First-principles data

SnCu2BaS4 [P3121, no. 152], (10-12) facet; r²SCAN; surface energy 0.54 J m-2
MoPt2 [Immm], (015) surface; r²SCAN; surface energy 2.54 J m-2
ScZr2Si2 [P4/mbm], (110) surface; r²SCAN+rVV10; surface energy 2.18 J m-2
GaYBa2Te5 [Cmc21, no. 36], (112) facet; r²SCAN+rVV10; surface energy 0.58 J m-2
Pd4Ag3 [Immm], (017) surface; r²SCAN; surface energy 1.25 J m-2
WVAsP [Pmn21, no. 31], (120) facet; r²SCAN+rVV10; surface energy 1.87 J m-2
InRhPr [P-62m, no. 189], (11-20) facet; r²SCAN; surface energy 1.16 J m-2
NaTlNiF6 [P-31c], (0001) surface; r²SCAN (remark: may be polar); surface energy 0.56 J m-2
Cu2Au5In [I4/mmm], (101) surface; r²SCAN; surface energy 0.87 J m-2
chalcopyrite SnCdAs2 [I-42d, no. 122], (312) facet; r²SCAN+rVV10; surface energy 0.79 J m-2
VMnCuO4 [Cmcm, no. 63], (100) facet; r²SCAN+U; surface energy 0.67 J m-2
ZrOTe [P4/nmm, no. 129], (001) facet; r²SCAN+rVV10; surface energy 0.19 J m-2
In5As3S3 [Pmm2, no. 25], (100) facet; r²SCAN+rVV10; surface energy 0.60 J m-2
CdLu2S4 thiospinel, (311) facet; r²SCAN; surface energy 0.79 J m-2
WTa2 [I4/mmm, no. 139], (001) facet; r²SCAN; surface energy 2.86 J m-2
PrPt4In [F-43m], (311) surface; r²SCAN; surface energy 1.38 J m-2